Computed values

[r2SCAN+rVV10] CdZn3Te4 (P-43m): ΔEf = -0.52 eV/atom
[r2SCAN+U] Ni0.333Ca0.667Nb2O6 (Pbcn, #60), random alloy: ΔEf = -3.02 eV/atom
[r2SCAN] Hf0.938V0.062O2 (P21/c, #14), random alloy: ΔEf = -3.71 eV/atom
[r2SCAN] CuFeO3SSr2 (P4/nmm, #129): ΔEf = -2.11 eV/atom
[r2SCAN+rVV10] ZrTe0.75S2.25 (P21/m, #11), random alloy: ΔEf = -1.24 eV/atom
[r2SCAN] Ba4O10PtTi2 (Cmce, #64): ΔEf = -2.90 eV/atom
[r2SCAN+rVV10] Nb3TeS3 (P63/m, #176), random alloy: ΔEf = -1.08 eV/atom
[r2SCAN+rVV10] AuBa6Rh (C2/m, #12): ΔEf = -0.30 eV/atom
[r2SCAN] Ca0.875Sr0.125SiO3 (P-1, #2), random alloy: ΔEf = -3.26 eV/atom
[r2SCAN+rVV10] Ca4BiAsO (I4/mmm, #139), random alloy: ΔEf = -1.85 eV/atom
[r2SCAN+rVV10] AlInSe3 (Cmc21, #36): ΔEf = -0.84 eV/atom
[r2SCAN] Cu2Cd0.25Zn0.75GeS4 (Pmn21), random alloy: ΔEf = -0.55 eV/atom